At the HSE level, triclinic ordered ZnGe0.5Si0.5Sb1.5As0.5 [P1] shows an electron effective mass of 0.15 m_0.
According to r²SCAN, rhombohedral Sc2CaSnO6 (scandium calcium tin oxide) [R3] has an electron effective mass of 0.59 m_0.